DFT results

GGA-PBEsol predicts that the band of the C-C stretch of CH3 bonded to C (mixed with the wag of CH2 bonded to C and Si; one mode per cell) at the reacting site after the step Si-H* + Si(nPr)(OMe)3 → Si-Si(nPr)(OMe)2* + MeOH on dimerized Si(100) slab (2×1 reconstruction, one terminal H per dimer atom) (1.2 nm² cell) (remark: not checked against measurements; the product may have lower forms; rough, from few k-points) has a sum of the two in-plane components of the infrared intensity per cell of 17 km/mol.